a free-standing (11-20) film of 8 cation layers cut from hexagonal (P-3m1) La2O3, indexed on a 3.9 × 3.9 × 6.1 Å cell, with 4 H2O taken up on each face per 41 Å² cell by r2SCAN+rVV10 (remark: not checked against measurements) → ΔE vs. bulk hexagonal (P-3m1) plus isolated H2O at 0 K -256.2 meV per cation